bare NiAl(110), Cr atom (bonded to 6 C) of intact adsorbed Cr(CO)6, coverage 1.08 per nm² | PBEsol ΔSCF on r²SCAN+rVV10 geometries (remark: its lab check passed, but had no case like this; its calibration, in a metal, may not carry over; at best metastable, as a reacted form is lower; less sure for a transition metal in a compound) | E_B(Cr 2p3/2) (E_F = 0, calibrated to one experimental line): 574.93 eV
clean NiSi(010) surface (indexed in Pnma with b as the shortest axis), Cr atom (in C5CrO5; bonded to 5 C, and to Si and Ni of the surface) of reacted Cr(CO)6 (split into C5CrO5 (on Ni and Si) and CO (on Ni)), adsorption density 0.89 nm⁻² | PBEsol ΔSCF on r²SCAN+rVV10 geometries (remark: its lab check passed, but had no case like this; the thin slab distorts; the surface is metastable, as it has a lower form; its calibration, in a metal, may not carry over; other products may be lower; less sure for a transition metal in a compound) | E_B(Cr 2p3/2) (E_F = 0, calibrated to one experimental line): 574.58 eV
Ru(0001), with a quarter layer of O in hcp hollows (2×2), Cr atom (in C5CrO5; bonded to 5 C, and to 3 Ru of the surface) of reacted Cr(CO)6 (split into C5CrO5 (on Ru) and CO (on Ru)), coverage 0.99 per nm² | PBEsol ΔSCF on r²SCAN+rVV10 geometries (remark: its lab check passed, but had no case like this; its calibration, in a metal, may not carry over; other products may be lower; less sure for a transition metal in a compound) | E_B(Cr 2p3/2) (E_F = 0, calibrated to one experimental line): 574.07 eV